Calculated properties

crystal & symmetry & theory & remark & result & measured \\
\hline
antimony(III) sulfide & P3̄m1 & PBE+D3(BJ) & - & calculated electronic band gap 0.35 eV & Sb2S3 (orthorhombic): band gap 1.7 eV (0 K, approximate) \\
MnHfBa₂O₆ & P4/mmm & DFT-PBE & not the ground state & volume per atom 13.5 Å3/atom & - \\
cubic zinc monoselenide & - & DFT-PBEsol & - & calculated electronic band gap 1.35 eV & band gap 2.7 eV (bulk) \\
CuIn4 & I4/mmm & DFT-PBEsol & - & density of states N(E) averaged over approximately EF ± 0.2 eV 0.443 states/eV per atom & - \\